ωB97M-V//ωB97X-D3(BJ) run on gaseous WCp2⁻, anion of: bis(cyclopentadienyl)tungsten finished: lowest-energy spin multiplicity = 2